Simulation summary

orthorhombic LaZn$_4$ in No. 63 was studied in r2SCAN, where its resistivity temperature coefficient α at 300 K equals 0.35 % per K, its resistivity ρ at T = 77 K equals 9.3 μΩ cm, its lowest 8 nm nanowire resistivity among the three axes at 300 K equals 51 μΩ cm, its electronic mean free path λ at T = 300 K weighted by contribution to the current equals 4.6 nm, its Drude relaxation time at 300 K equals 7.2 fs and its electronic thermal conductivity κ$_e$ at 300 K estimated using the Wiedemann-Franz law equals 16 W/mK.

monoclinic LuFe$_2$O$_4$ in No. 6 was studied in r²SCAN+U, where its Fe–O nearest-neighbor distance equals 1.89 angstrom and its Lu–O nearest-neighbor distance equals 2.21 angstrom.

CaAg6F8 in R-3 was studied in r²SCAN+SOC (remark: The undoped crystal's own electrons and holes change the coefficient by 10 μV/K or more up to 10¹⁸ per cm³ at 600 K and up to 10¹⁹ at 900 K, and the second set's often at heavier doping and lower temperature too. Those values, of which some even have their sign reversed, hang on the gap, and on giving electrons and holes the same relaxation time. r2SCAN usually makes a gap too narrow. HSE06 gives these bands a gap of 2.36 eV; The holes are so heavy that they may hop rather than move in bands, which the calculation assumes), where its S$_a$ (undoped, 600 K) equals -848 uV/K, its S$_a$ (undoped, 900 K) equals -574 uV/K, its thermoelectric power of the undoped crystal parallel to the c axis at 600 K equals -857 uV/K and its thermoelectric power of the undoped crystal parallel to the c axis at 900 K equals -579 uV/K.

Within HSE06+SOC, n-type carriers in hexagonal caesium cadmium bromide is found to have a thermoelectric power (TEP) at 300 K with doping of 1e+18 per cubic centimetre of -352 uV/K, a thermoelectric power (TEP) at 300 K with doping of 1e+19 per cubic centimetre of -168 uV/K and a thermoelectric power (TEP) at 300 K with doping of 1e+20 per cubic centimetre of -47 uV/K.